Computed values

formula	case	method	remark	result
elementary step Mo(NH2)Br2* + H* → Mo(NH2)Br* + HBr* on β-Mo2N(001) with mixed Mo/N termination	-	harmonic transition-state theory on r²SCAN+rVV10//rev-vdW-DF2	the same calculation in rev-vdW-DF2 missed its lab check on barriers; the program warned about an electronic state; close to its periodic image, so may depend on the cell's size; no saddle, and the path may rise further	log10 of the backward rate constant in s⁻¹ (300 °C, per site at unit coverages) 8.8
PO* → O* + P* on the Si-terminated PtSi(011) surface (b < a < c setting)	-	harmonic transition-state theory on r²SCAN+rVV10//rev-vdW-DF2	the same calculation in rev-vdW-DF2 missed its lab check on barriers; the surface itself rearranges	log10 of the backward rate constant in s⁻¹ (300 °C, per site at unit coverages) 9.0
the reaction CHNH2* → NH2* + CH* on Si-terminated NbSi2(10-12)	-	harmonic transition-state theory on r²SCAN+rVV10//rev-vdW-DF2	the same calculation in rev-vdW-DF2 missed its lab check on barriers	log10 of the backward rate constant in s⁻¹ (300 °C, per site at unit coverages) -8.3
the reaction AlH2Cl* → AlHCl* + H* on Al-terminated γ-TiAl(110)	-	harmonic transition-state theory on RPBE//rev-vdW-DF2	-	log10 of the backward rate constant in s⁻¹ (300 °C, per site at unit coverages) 9.0; log10 of the reaction probability per collision from the gas (300 °C) 0.0
I atom transfer from adsorbed SiHI to the Si-terminated TaSi2(10-12) surface, leaving SiH*	-	harmonic transition-state theory on r²SCAN+rVV10//rev-vdW-DF2	the same calculation in rev-vdW-DF2 missed its lab check on barriers; the surface itself rearranges	log10 of the backward rate constant in s⁻¹ (300 °C, per site at unit coverages) 2.6
reaction Ti(N(CH3)2)Cl* → TiCl* + N(CH3)2* on Al-terminated Al3Ti(110)	-	harmonic transition-state theory on r²SCAN+rVV10//rev-vdW-DF2	the same calculation in rev-vdW-DF2 missed its lab check on barriers; the program warned about an electronic state	log10 of the backward rate constant in s⁻¹ (300 °C, per site at unit coverages) 7.8
P2(a) → 2 P(a) over Ir(211)	-	harmonic transition-state theory on RPBE//rev-vdW-DF2	-	log10 of the backward rate constant in s⁻¹ (300 °C, per site at unit coverages) -0.4
dissociation of adsorbed HCl into adsorbed Cl and H on Mo(110) with 10.7 preadsorbed O atoms per nm²	simulation cell of 1.12 nm² in the surface plane	harmonic transition-state theory on RPBE//rev-vdW-DF2	the layer rearranges into a lower form than its reference; the layer has a lower arrangement that the search missed; the saddle is mainly another motion than the bond's breaking	log10 of the backward rate constant in s⁻¹ (300 °C, per site at unit coverages) -1.7
reaction Al(hfac)I2* → AlI2* + hfac* on Al-terminated θ-CuAl2(001)	hfac: hexafluoroacetylacetonate	harmonic transition-state theory on RPBE//rev-vdW-DF2	the surface itself rearranges	log10 of the backward rate constant in s⁻¹ (300 °C, per site at unit coverages) 6.2
CH4(ad) → CH3(ad) + H(ad) on Al/Ni-terminated NiAl(110) precovered with 12.8 × 10¹⁴ Al atoms/cm²	simulation cell of 0.94 nm² in the surface plane	harmonic transition-state theory on RPBE//rev-vdW-DF2	the surface itself rearranges	log10 of the backward rate constant in s⁻¹ (300 °C, per site at unit coverages) 0.2
reaction TiI(a) → Ti(a) + I(a) on Ti5Si3(0001) with a mixed Si/Ti termination	-	harmonic transition-state theory on r²SCAN+rVV10//rev-vdW-DF2	the same calculation in rev-vdW-DF2 missed its lab check on barriers; run without spin, with rev-vdW-DF2's change with spin added; the program warned about an electronic state; the saddle has no imaginary mode on a rigid slab	log10 of the backward rate constant in s⁻¹ (300 °C, per site at unit coverages) 8.1
O3* → O2* + O* on Rh(111) precovered with 6.0 O/nm²	simulation cell of 1.01 nm² in the surface plane	harmonic transition-state theory on r²SCAN+rVV10//rev-vdW-DF2	the same calculation in rev-vdW-DF2 missed its lab check on clean surfaces' barriers; the slab's lower magnetic state isn't used	log10 of the backward rate constant in s⁻¹ (300 °C, per site at unit coverages) -7.1; log10 of the reaction probability per collision from the gas (300 °C, if the layer doesn't block it) 0.0
the reaction SiH3OH* → SiH3* + OH* on Ru(10-15)	-	harmonic transition-state theory on optB88-vdW//rev-vdW-DF2	the same calculation in rev-vdW-DF2 missed its lab check on barriers; it probably has a faster way to split; only an estimate, as no saddle converged; a reactant or product has no intact minimum	log10 of the backward rate constant in s⁻¹ (300 °C, per site at unit coverages) 3.0
surface reaction Al(CH3)2(ads) + WF6(ads) → Al(CH3)2F(ads) + WF5(ads) on W(110)	-	harmonic transition-state theory on optB88-vdW//rev-vdW-DF2	the same calculation in rev-vdW-DF2 missed its lab check on barriers; a bond is so stretched that an adsorbate may be little more than its pieces; only an estimate, as no saddle converged	log10 of the backward rate constant in s⁻¹ (300 °C, per site at unit coverages) -6.2
SiClF* → SiF* + Cl* on the Si-terminated tetragonal WSi2(112) surface	-	harmonic transition-state theory on optB88-vdW//rev-vdW-DF2	the same calculation in rev-vdW-DF2 missed its lab check on barriers; the surface itself rearranges	log10 of the backward rate constant in s⁻¹ (300 °C, per site at unit coverages) 8.7
reaction TiCpCl3* → TiCpCl2* + Cl* on Si-terminated C54-TiSi2(111)	-	harmonic transition-state theory on RPBE//rev-vdW-DF2	-	log10 of the backward rate constant in s⁻¹ (300 °C, per site at unit coverages) 4.6; log10 of the reaction probability per collision from the gas (300 °C) -18.2
isomerization of cyclic C(C)CCHCHCH(ads) to CHCHCHC(C)C(ads) over Ni/Si-terminated NiSi (111)	-	harmonic transition-state theory on rev-vdW-DF2	this method missed its lab check on barriers	log10 of the backward rate constant in s⁻¹ (300 °C) 7.0
surface reaction Cl2* → 2 Cl* over the Si-terminated (111) plane of NiSi2	-	harmonic transition-state theory on rev-vdW-DF2	this method missed its lab check on barriers; no saddle, as the path falls straight to the products; a reactant or product has no intact minimum	log10 of the backward rate constant in s⁻¹ (300 °C, per site at unit coverages) -18.7
reaction SiCl2SiCl3* → SiCl3* + SiCl2* on Si-terminated tetragonal MoSi2(112) precovered with 7.3 N per nm²	simulation cell of 1.24 nm² in the surface plane	harmonic transition-state theory on rev-vdW-DF2	this method missed its lab check on clean surfaces' barriers; the surface itself rearranges; the layer rearranges into a lower form than its reference; the layer has a lower arrangement that the search missed; may include a further rebuilding of the surface; a lower path, on which other bonds change too, may exist	log10 of the backward rate constant in s⁻¹ (300 °C, per site at unit coverages) -0.3
reaction Ir(CH3C(O)CHC(CH2)O)(CO)2* → Ir(CO)2* + CH3C(O)CHC(CH2)O* on Si-terminated IrSi(011) (axes b < a < c)	-	harmonic transition-state theory on rev-vdW-DF2	this method missed its lab check on barriers	log10 of the backward rate constant in s⁻¹ (300 °C, per site at unit coverages) -2.3
elementary step Ir(CH2CHCH2)2* → Ir(CH2CHCH2)(CH2CHCH)* + H* at the Al/Ir-terminated (110) surface of IrAl	-	harmonic transition-state theory on r²SCAN+rVV10//rev-vdW-DF2	the same calculation in rev-vdW-DF2 missed its lab check on barriers	log10 of the backward rate constant in s⁻¹ (300 °C, per site at unit coverages) 3.1
AlH(CH3)2Cl* + TaCl4* → Ta(CH3)Cl4* + AlH(CH3)Cl* on Al3Ta(110) (Al termination)	-	harmonic transition-state theory on optB88-vdW//rev-vdW-DF2	the same calculation in rev-vdW-DF2 missed its lab check on barriers; the saddle is only one stage's, and another may be higher; the barrier may be too low, as DFT didn't follow the whole path; DFT didn't follow the whole path	log10 of the backward rate constant in s⁻¹ (300 °C, per site at unit coverages) -2.5
the reaction SiI2CH2CHCH2* → CH2CHCH2* + SiI2* on Co/Si-terminated CoSi(100)	-	harmonic transition-state theory on rev-vdW-DF2	this method missed its lab check on barriers; close to its periodic image, so may depend on the cell's size	log10 of the backward rate constant in s⁻¹ (300 °C, per site at unit coverages) 3.1
CHNC(CH3)NC* → CH3C(N)NC* + CH* on Al/Co-terminated CoAl(110)	-	harmonic transition-state theory on optB88-vdW//rev-vdW-DF2	the same calculation in rev-vdW-DF2 missed its lab check on barriers; the program warned about an electronic state	log10 of the backward rate constant in s⁻¹ (300 °C, per site at unit coverages) -1.1
the reaction MoF5* + SiI3* → MoF4* + SiFI3* on Si-terminated Mo3Si(110)	-	harmonic transition-state theory on r²SCAN+rVV10//rev-vdW-DF2	the same calculation in rev-vdW-DF2 missed its lab check on barriers; a bond is so stretched that an adsorbate may be little more than its pieces	log10 of the backward rate constant in s⁻¹ (300 °C, per site at unit coverages) -4.1
the reaction SiH(CH3)3* → SiH(CH3)2* + CH3* on Co(0001)	-	harmonic transition-state theory on RPBE//rev-vdW-DF2	it probably has a faster way to split	log10 of the backward rate constant in s⁻¹ (300 °C, per site at unit coverages) -8.5; log10 of the reaction probability per collision from the gas (300 °C) -24.1
decomposition of surface-bound Si3H8 to SiH3SiHSiH3* and H* on Ru/Si-terminated CsCl-type RuSi (110)	-	harmonic transition-state theory on rev-vdW-DF2	this method missed its lab check on barriers; a bond is so stretched that an adsorbate may be little more than its pieces; the surface itself rearranges; it probably has a faster way to split	log10 of the backward rate constant in s⁻¹ (300 °C, per site at unit coverages) 8.4
reaction Al(CH3CH(CH2)CH3)* + H* → Al* + CH3CH(CH3)CH3* on Al-terminated RuAl(100)	-	harmonic transition-state theory on rev-vdW-DF2	this method missed its lab check on barriers	log10 of the backward rate constant in s⁻¹ (300 °C, per site at unit coverages) -1.6
the reaction RhF* + H* → Rh* + HF* on Si-terminated MnP-type RhSi(011) (axes b < a < c)	-	harmonic transition-state theory on optB88-vdW//rev-vdW-DF2	the same calculation in rev-vdW-DF2 missed its lab check on barriers; the saddle is only one stage's, and another may be higher; the barrier may be far too high, as the path may not begin at the reactant's lowest pose; the path may not begin at the reactant's pose; DFT didn't follow the whole path	log10 of the backward rate constant in s⁻¹ (300 °C, per site at unit coverages) 10.0
the reaction CH3CH(CH3)OH* → CH3CH(CH3)O* + H* on Cu(111)	-	harmonic transition-state theory on RPBE//rev-vdW-DF2	-	log10 of the backward rate constant in s⁻¹ (300 °C, per site at unit coverages) 4.8; log10 of the reaction probability per collision from the gas (300 °C) -15.4